DFT results

At the r2SCAN+U level, trigonal MnZnPbF6 in P-31c shows an in-plane (ab) hole effective mass of 4.0 m_0 and a hole eff. mass (c direction) of 4.2 m_0.
According to hybrid DFT (HSE06), triclinic C8H16F4O2Te in P-1 has a theoretical lowest direct bandgap of 5.90 eV, a theoretical band gap with SOC of 5.69 eV and a theoretical lowest direct bandgap including spin-orbit interaction of 5.77 eV.